Simulation summary

[PBEsol] TiVSi4 (space group F222): cell parameter a = 4.649 Å, b = 8.037 Å, lattice parameter c = 8.400 Å, theoretical density = 4.468 g/cm³, average nearest-neighbor distance ⟨dNN⟩ = 2.483 Å, minimum interatomic distance = 2.475 Å